Computed values

When a neutral silver vacancy defect (Vac(Ag)) (site 6 of 6) in Pt₅Ag₆ in No. 8 (33-atom host supercell) is calculated with DFT-PBEsol, the electronic density of states near the Fermi level (within about 0.4 eV) is 0.591 states/eV per atom. We ran OFR2 on substitutional cobalt (Co(Fe)) in γ-elemental iron (12.5% Co substitution) and found that its electronic density of states near the Fermi level (within about 0.4 eV) is 1.132 states/eV per atom, its spin polarization near EF is -56.72 %, its net spin magnetisation per cell is 19.84 μ_B and its highest spin moment of any atom is 2.614 μ_B. When substitutional platinum on the titanium site (Pt(Ti)) (site 3 of 4) in TiVO₃ in No. 1 (site fraction 1/8) is calculated with DFT-PBEsol (remark: not the ground state; doubtful), the electronic density of states near the Fermi level (within about 0.4 eV) is 0.516 states/eV per atom, the spin polarization near EF is 25.74 % and the highest spin moment of any atom is 1.426 μ_B. We ran OFR2 on Sc₆O₅ in No. 12 and found that its electronic density of states near the Fermi level (within about 0.4 eV) is 0.492 states/eV per atom. We ran AM05 on CoNi₄Cu₃ in No. 156 and found that its electronic density of states near the Fermi level (within about 0.4 eV) is 1.146 states/eV per atom, its spin polarization near EF is -54.41 % and its highest spin moment of any atom is 1.608 μ_B. We ran TM on In₂GaSb₃ in No. 12 and found that its electronic density of states near the Fermi level (within about 0.4 eV) is 0.361 states/eV per atom. We ran HSEsol on neutral selenium on the tellurium site (Se(Te)) (next to 1 Ga and 5 In) in In₂GaTe₂Se in No. 107 (30-atom host supercell) and found that its electronic density of states near the Fermi level (within about 0.4 eV) is 0.383 states/eV per atom. When a neutral zinc vacancy defect (Vac(Zn)) in La₈AuZn₂ in No. 2 (33-atom host supercell) is calculated with HSEsol, the electronic density of states near the Fermi level (within about 0.4 eV) is 0.950 states/eV per atom. When a neutral copper vacancy defect (Vac(Cu)) (6-fold site) in Y₃Cu₉Al₂ in No. 12 (28-atom host supercell) is calculated with DFT-PBEsol, the electronic density of states near the Fermi level (within about 0.4 eV) is 0.528 states/eV per atom. When AgCd2GaO4 in I-42m is calculated with rMS-RPBEl (remark: doubtful: the average over energy may be far from the value at the Fermi level itself, and can even change the other way), the electronic density of states near the Fermi level (within about 0.4 eV) is 0.255 states/eV per atom. When a neutral magnesium interstitial (Mgᵢ) in Mg₂Zr₄CN in No. 164 (32-atom host supercell) is calculated with TM, the electronic density of states near the Fermi level (within about 0.4 eV) is 0.618 states/eV per atom. We ran AM05 on Li substituting for Pd in PdAl2 in Fm-3m (1 in 8) and found that its electronic density of states near the Fermi level (within about 0.4 eV) is 0.390 states/eV per atom. When neutral aluminum on the titanium site (Al(Ti)) in TiMo₅Al₂ in No. 115 (32-atom host supercell) is calculated with DFT-r2SCAN, the electronic density of states near the Fermi level (within about 0.4 eV) is 0.572 states/eV per atom. When Bi substituting for Ni in HfNi2Si2 in I4/mmm (1 in 10) is calculated with EV93, the electronic density of states near the Fermi level (within about 0.4 eV) is 0.414 states/eV per atom. When Sr₂AuAl₇ in No. 99 is calculated with DFT-r2SCAN, the electronic density of states near the Fermi level (within about 0.4 eV) is 0.284 states/eV per atom. When InBSb₂ in No. 156 is calculated with DFT (LDA), the electronic density of states near the Fermi level (within about 0.4 eV) is 0.245 states/eV per atom. We ran SG4 on substitutional bismuth on the silicon site (Bi(Si)) in Ir₃Si in No. 140 (12.5% Bi substitution) (remark: doubtful: the average over energy may be far from the value at the Fermi level itself, and can even change the other way) and found that its electronic density of states near the Fermi level (within about 0.4 eV) is 0.563 states/eV per atom. When a neutral palladium interstitial (Pdᵢ) in MgPd₇Te₂ in No. 139 (30-atom host supercell) is calculated with r²SCAN+rVV10, the electronic density of states near the Fermi level (within about 0.4 eV) is 0.446 states/eV per atom. When substitutional hafnium on the calcium site (Hf(Ca)) in CaLa₅ in No. 123 (site fraction 1/4) is calculated with DFT-PBEsol, the electronic density of states near the Fermi level (within about 0.4 eV) is 1.490 states/eV per atom. We ran DFT-HSE06 on MnSn2SbO8 in Cmmm and found that its electronic density of states near the Fermi level (within about 0.4 eV) is 0.000 states/eV per atom and its highest spin moment of any atom is 3.525 μ_B. We ran DFT-r2SCAN on substitutional gold on the palladium site (Au(Pd)) in Ba₄PdCuZn₂ in No. 187 (site fraction 1/4) and found that its electronic density of states near the Fermi level (within about 0.4 eV) is 0.839 states/eV per atom. When TiRh7 in Fm-3m is calculated with rSCAN, the electronic density of states near the Fermi level (within about 0.4 eV) is 0.962 states/eV per atom. When Ti₈C₄NO₃ in No. 166 is calculated with DFT-HSE06, the electronic density of states near the Fermi level (within about 0.4 eV) is 0.303 states/eV per atom. We ran DFT-PBEsol on a neutral copper vacancy defect (Vac(Cu)) in AgCu₄In in No. 216 (24-atom host supercell) and found that its electronic density of states near the Fermi level (within about 0.4 eV) is 0.341 states/eV per atom.